DFT results

Within HSE06, oxygen interstitial close to the amorphous HfO<sub>2</sub>/amorphous Al<sub>2</sub>O<sub>3</sub> interface (0.9 Å into the amorphous HfO2 from interface 1, bonded to 1 Hf + 1 O at charge +2, bonded to 2 Al + 1 Hf at charge -2) (remark: one site in one model; a metastable level; includes a wider rearrangement of the stack; not converged with the cell's size; its depth differs with its charge; this method missed its lab check; includes rebonding) is found to have a mass-weighted distortion ΔQ (0/-1) of 32.1 amu^½ Å.

Interstitial O in MgO (Fm-3m) (net spin 1 μB at charge +1 and 0 μB at charge 0) was studied in HISS, where its total mass-weighted distortion ΔQ (+1/0) equals 1.91 amu^½ Å and its maximum ionic displacement between the +1 and 0 charge states equals 0.24 Å.